{"formula": "InGaZnO4 in a low-density amorphous state at 4.75 g/cm³", "case": "O atom (bonded to 2 Ga and 1 Zn; 2.74 Å from the defect) at an O vacancy holding one H (charge +1; as H on metal; the missing O was bonded to 2 In and 1 Ga; nearest metals Ga at 1.9 Å, In at 2.1 Å, In at 2.5 Å, Ga at 3.3 Å and In at 3.7 Å)", "xc": "LAK on r2SCAN geometries", "remark": "such values missed their lab check; a learned potential made the glass", "¹⁷O quadrupolar coupling constant C_Q [MHz]": 5.01}